{"compound": "InAl₅N₆", "space_group": "P3m1, no. 156", "method": "HSE03", "computed maximum gap around the Fermi energy [eV]": 2.385, "computed energy separation between the highest filled and lowest empty states [eV]": 2.385}